Computed values

Formula & Symmetry & System & Theory & Remark & E$_{a}$ for F diffusion (perfect lattice, DFT-corrected MLIP-MD) [eV] \\
\hline
Tl$_{2}$Sr$_{3}$Pb$_{2}$F$_{12}$ & #12 & element: F, temperature: 800, vacancies: 0 & PET-MAD corrected by r2SCAN, by classical dynamics & the mean slope of a curved Arrhenius plot & 0.72 \\
NaBiF4 & I41/amd & element: F, temperature: 800, vacancies: 0 & PET-MAD corrected by r2SCAN, by classical dynamics & the mean slope of a curved Arrhenius plot & 0.39 \\